Simulation summary

## F⁻ attack on a SiHF2-GeH3 cluster representing SiGe with Si–Ge bond rupture in aqueous medium, 3 additional explicit water molecules, 1 M etchant, associative mechanism
ωB97M-V/SMD//B3LYP-D4 results
remark: this method missed its lab check; ωB97M-V's barriers for Ge and SiGe are far above those from measured etch rates
gas-phase electronic component of the free-energy barrier at 25 °C: 68.8 kJ/mol
continuum solvation term of the activation Gibbs energy ΔG‡ at 25 °C: -30.1 kJ/mol
ΔZPE‡ at 25 °C: -1.0 kJ/mol
thermal enthalpy contribution to the Gibbs free energy of activation at 25 °C: -4.5 kJ/mol
−TΔS contribution to ΔG‡ at 25 °C: 10.1 kJ/mol

## reaction of adsorbed MoBr4 with adsorbed H to form adsorbed MoBr3 and adsorbed HBr on the Si-terminated (110) facet of Mo3Si
rev-vdW-DF2 results
remark: this method missed its lab check; probably too high; only an estimate, as no saddle converged
energy barrier measured from the isolated adsorbed reactants: 1.22 eV

## hydroxylated monoclinic ZrO2(-111), with 4.5 bridging OH per nm², C atom (in C2H3O2; bonded to 3 H and C) of reacted acetic acid (split into C2H3O2 (on Zr) and H (on O)), coverage 0.75 per nm²
r2SCAN ΔSCF on r2SCAN+rVV10 geometries results
remark: its lab check passed, but had no case like this; other products may be lower
carbon 1s ionisation energy referred to the adsorbate-free surface's vacuum level after calibration against a single measured line: 290.09 eV

## aqueous conversion of [MoO3(C2H3O2)(C2H4O2)]⁻ (distorted octahedral, singlet, ligand bound by 3 carboxyl O, protonated at carboxyl O) to [MoO2(C2H3O2)2(OH)]⁻ (octahedral, singlet, ligand bound by 3 carboxyl O), balanced by liquid water; ligand, in any protonation state: acetate
LC-ωPBE-D3(BJ)/SMD//B3LYP-D4 with no outer waters results
remark: not checked against measurements
standard Gibbs energy difference (products − reactants) at 25 °C: -3.3 kJ/mol